Simulation summary

Crystal	Space group	Theory	Remark	Result
NbTaAgS4	P3m1, #156	r2SCAN+rVV10	metallic, and in good metals electrons carry most of the heat	Pugh's ductility index (B/G) 2.13; longitudinal wave velocity 4.12 km s⁻¹; v_t 2.21 km s⁻¹; average sound velocity 2.47 km s⁻¹; T_Debye 277 K; glass limit of κ_lat 0.67 W/m·K
AuO2F	C222_1, #20	r2SCAN+rVV10	-	modulus of elasticity in shear 15.2 GPa; modulus of elasticity 41.0 GPa; Poisson's ratio ν 0.35; ρ 7.65 g/cm³; bulk modulus 38.3 GPa; universal anisotropy index A^U 7.8